First-principles data

InN, point defect Sn(In), in the q = +1 charge state by PBEsol (remark: the host's gap nearly or wholly closes in this functional) -> radial force constant kr between Sn and each of its 4 nearest N neighbours 9.1 eV/Å²